Calculated properties

Compound  Space group  System  Theory  Remark  Result
diamond cubic Si  Fd-3m  H–Sn complex (H_i–Sn_Si), charge 0, spin 1/2, about C3v symmetry, nucleus: Si with 4 Si at 2.35 to 2.36 Å, 6.02 Å from the atom with the most spin, mean of 3 alike  r²SCAN on HSE06 geometries  this charge is never the stable one; sensitive to the k-mesh  spin density integrated over the atom's Voronoi cell 0.012 electrons
one Pd atom on an unsupported 1H-MoS2 monolayer in which a single Mo is replaced with Re  -  -  r²SCAN+rVV10  this method missed its lab check  binding strength at the deepest site, measured from the isolated atom (positive if bound) 2.67 eV; transition-state energy for penetration relative to the free atom 2.04 eV; ΔE at the most stable site vs. bulk Pd 1.77 eV; E_TS for penetration vs. bulk Pd 6.48 eV; energy of the most strongly bound site measured from the adatom state on the pristine sheet -0.02 eV; energy at the top of the pass-through path measured from the adatom state on the pristine monolayer 4.69 eV